Simulation summary

Within PBEsol, Hf2GaN (R-3m) is found to have a Debye characteristic temperature from elastic data of 369.9 K.
Within LDA, CsAuS<sub>2</sub> (P4/mbm) is found to have a Debye characteristic temperature from elastic data of 175.6 K.
Within PET-OMat-S (machine-learned potential), CaMo<sub>2</sub>O<sub>6</sub> (C2/m) (remark: doubtful: it relaxed to a cell whose proportions differ from the given one's by over 8%) is found to have a Debye characteristic temperature from elastic data of 377.6 K.
Within r²SCAN, AuAg<sub>6</sub>In<sub>2</sub> (C2/m) is found to have a Debye characteristic temperature from elastic data of 192.3 K.
Ta<sub>2</sub>NbW<sub>9</sub> (Immm) was studied in r²SCAN, where its Debye characteristic temperature from elastic data equals 348.2 K.
AgGeSiP<sub>3</sub> (Cm) was studied in PBEsol, where its Debye characteristic temperature from elastic data equals 359.9 K.
PtAgGa<sub>2</sub> (Pmc2<sub>1</sub>) was studied in PBEsol, where its Debye characteristic temperature from elastic data equals 249.7 K.
Within PBEsol, VHf<sub>3</sub>NbC<sub>5</sub> (Imm2) is found to have a Debye characteristic temperature from elastic data of 625.7 K.
HgZnCdSSe2 (P1) was studied in HSE06, where its Debye characteristic temperature from elastic data equals 208.3 K.
SrCa<sub>3</sub>Hf<sub>4</sub>Sb<sub>8</sub> (R-3m) was studied in PET-OMat-S (machine-learned potential), where its Debye characteristic temperature from elastic data equals 214.4 K.
Within LDA, Cu<sub>2</sub>CdSiS<sub>4</sub> (I-42m) is found to have a Debye characteristic temperature from elastic data of 342.6 K.
Within PBEsol, Al<sub>2</sub>NP (Cm) is found to have a Debye characteristic temperature from elastic data of 659.0 K.
Within PET-OMat-S (machine-learned potential), NiPd2Cd4 (I4/mmm) is found to have a Debye characteristic temperature from elastic data of 202.1 K.
Within PET-OMat-S (machine-learned potential), FeNi<sub>4</sub>Pt<sub>4</sub> (I4/mmm) is found to have a Debye characteristic temperature from elastic data of 343.6 K.
Within PBEsol, Ba3Al4 (Immm) is found to have a Debye characteristic temperature from elastic data of 183.4 K.
Within PBEsol, La<sub>3</sub>Bi<sub>2</sub>Te (Immm) is found to have a Debye characteristic temperature from elastic data of 198.1 K.